Computed values

Task: estimate the DFT-HSE06 result for CaGeO3(001) surface [C2/c] (8.0 Å film).
Answer: E_surf 1.04 J m⁻²

Q: What does DFT (LDA) give for the V_Se^0 defect (site 2 of 3) in Sn2Ge3S2Se3 [Cm] (30-atom cell)?
A: The theoretical gap between the highest occupied and lowest unoccupied levels is 0.000 eV.

Q: What does MACE-MPA-0 (machine-learned potential) give for Y2LuScO6 [P-6m2]?
A: The mean atomic volume is 14.3 Å³/atom.

Task: estimate the rVV10 result for a 2D slab of PbGeI4 [C2/m] (1 layer).
Answer: cleavage energy 0.26 J m⁻²

Q: What does DFT-HSE06 give for ordered CdSe0.5Te0.5 [Pmm2]?
A: The theoretical largest energy gap near the Fermi level is 1.316 eV and the theoretical gap between the highest occupied and lowest unoccupied levels is 1.316 eV.

Task: estimate the HSEsol result for Ti2Nb2MoNi [P4mm].
Answer: mean atomic volume 15.3 Å³/atom

Task: estimate the DFT-HSE06 result for the V_Mn^0 defect (site 1 of 2) in MgMn2SnO6 [R3] (40-atom cell) (remark: doubtful).
Answer: theoretical largest energy gap near the Fermi level 0.440 eV

Q: What does vdW-DF give for the V_La^0 defect in La2Pd4Zn3In [P-4m2] (30-atom cell)?
A: The N(E) within ~0.4 eV of EF is 0.560 states/eV per atom.

Task: estimate the B3PW91 result for Sn2GeSSe5 [Cm] (remark: doubtful: it includes the strain energy of another functional's geometry).
Answer: ΔH_mix relative to Sn3SSe5 (P31m) and Ge3SSe5 (P31m) 12.18 meV atom⁻¹

Q: What does PBEsol+SOC give for a (0001)-cut slab of MoRu2 (about 13 Å thick, with Co for the outermost Ru)?
A: The work function Φ is 4.42 eV.

Task: estimate the DFT-r2SCAN result for the V_Lu^0 defect (4-fold site) in Lu5Ga3O [Fmmm] (36-atom cell).
Answer: N(E) within ~0.4 eV of EF 0.453 states/eV per atom

Q: What does DFT-HSE06 give for Pt2B [Fddd]?
A: The N(E) within ~0.4 eV of EF is 0.232 states/eV per atom.